Within optB88-vdW, ordered WSe<sub>1.5</sub>Te<sub>0.5</sub> in #156 (-1.5% biaxial strain parallel to (0001)) is found to have a lowest zone-center optical phonon frequency (negative if imaginary) of 21.77 cm^-1. Within HISS, FrK<sub>2</sub>TaO<sub>4</sub> in #121 is found to have a lowest zone-center optical phonon frequency (negative if imaginary) of 48.94 cm^-1. Within PET-MAD-S 1.6+D3(BJ) (machine-learned potential), Sn3S5Se in Cm is found to have a lowest zone-center optical phonon frequency (negative if imaginary) of 54.41 cm^-1. MgPt<sub>2</sub>In in #225 was studied in SevenNet-0 (machine-learned potential), where its lowest zone-center optical phonon frequency (negative if imaginary) equals 55.74 cm^-1. 1T-HfSe<sub>2</sub> (+1.5% shear deformation between [1-100] and [0001]) was studied in rVV10, where its lowest zone-center optical phonon frequency (negative if imaginary) equals 82.43 cm^-1. pyrite-type SiO2 in Pa-3 (at 1.5 GPa) was studied in PET-OMAD-S (machine-learned potential), where its lowest zone-center optical phonon frequency (negative if imaginary) equals 325.5 cm^-1. Within hybrid DFT (HSE06), MoPt in #187 is found to have a lowest zone-center optical phonon frequency (negative if imaginary) of 152.9 cm^-1. VRhZn in #129 ((001) plane strained biaxially by -3%, remaining dimensions unchanged) was studied in DFT-PBEsol, where its lowest zone-center optical phonon frequency (negative if imaginary) equals 100.2 cm^-1. ordered MoS<sub>0.25</sub>Te<sub>1.75</sub> in #156 (under uniaxial strain of -3% in the [0001] direction) was studied in r²SCAN+rVV10, where its lowest zone-center optical phonon frequency (negative if imaginary) equals 19.30 cm^-1. Within DFT-PBEsol, V<sub>3</sub>B<sub>4</sub> in #71 (under uniaxial strain of -2% in the [100] direction) is found to have a lowest zone-center optical phonon frequency (negative if imaginary) of 255.9 cm^-1. RhPt2NiAl4 in Cmmm was studied in PET-OMat-S (machine-learned potential), where its lowest zone-center optical phonon frequency (negative if imaginary) equals 66.76 cm^-1. Hf<sub>2</sub>Al in #189 (in the unit cell of Ti<sub>2</sub>Al) was studied in PET-MAD-S 1.6 (machine-learned potential), where its lowest zone-center optical phonon frequency (negative if imaginary) equals 95.05 cm^-1.